Computed values

| formula | case | functional | remark | energy of the substitutional H above the most stable state of H there [eV] | energy of the interstitial H above the most stable state of H there [eV] |
|---|---|---|---|---|---|
| H diffusion along the coincidence interface of Ir(111) with N-terminated WC-type TaN(0001) | matched at 16:13 surface cells, rotated by 13.9°, TaN strained by 2.7% and 2.7% | r2SCAN | this method missed its lab check; an idealized interface | 0.00 | 0.24 |
| interfacial diffusion of H at the Cu(111)/TaN(0001) coincidence interface with N-terminated WC-type TaN | lattices matched 4:3 by surface cells, in-plane rotation 30°, TaN lattice strained to fit by -0.6% and -0.6% | PBEsol | the same calculation in r2SCAN missed its lab check; an idealized interface | 0.00 | 0.42 |
| hydrogen migration along a Σ5 [001](210) symmetric tilt grain boundary of bcc-Nb | - | r2SCAN | this method missed its lab check | 1.00 | 0.00 |